At the RPBE//r2SCAN+rVV10 level, the reaction OH* + H2S → SH* + H2O (surface group's replacement) on wurtzite ZnO(0001) with a bridging hydroxyl coverage of 5.6 OH/nm² (cell cross-section 1.08 nm² parallel to the surface) (remark: not checked against measurements; a barrierless path may exist; a higher saddle may lie on the way; the polar slab has an unscreened field; the product isn't quite the equation's; the saddle covers only a later part of the step; the saddle covers only part of the step) shows a reverse barrier (from the adsorbed products) of 0.48 eV.
At the HSE06-D3(BJ)//r2SCAN+rVV10 level, the reaction NH2(g) + H* → NH3(g) (abstraction by a radical) at a surface Si atom on H-terminated 3C-SiC(001)-(2×1) (cell cross-section 1.52 nm² parallel to the surface) (remark: not checked against measurements) shows a reaction energy (from the separated reactants to the separated products) of -1.08 eV, a reaction energy (from the separated reactants to the adsorbed products, before desorption) of -1.23 eV and a desorption energy of the gaseous product of 0.15 eV.
At the DFT (PBEsol) level, the band of the Hf-O stretch of OH bonded to Hf (one mode per cell) at the reacting site before the step O-H* + TiCl4 → O-TiCl3* + HCl on hydroxylated monoclinic HfO2(-111), with 2.3 terminal OH and 2.3 bridging OH per nm² (1.3 nm² cell) (remark: not checked against measurements; less sure, as it couples to atoms that were held; rough, from few k-points) shows an infrared intensity (per cell, summed over both in-plane directions) of 28 km/mol.
At the r2SCAN+rVV10//rev-vdW-DF2 level, the reaction SiCl3OC(CH3)(CHC(CH3)(O))* → acac* + SiCl3* on Co/Si-terminated CoSi2(110) (acac: acetylacetonate) (remark: the same calculation in rev-vdW-DF2 missed its lab check; only an estimate, as no saddle converged) shows an energy of the transition state relative to the gas-phase reactant of -1.68 eV.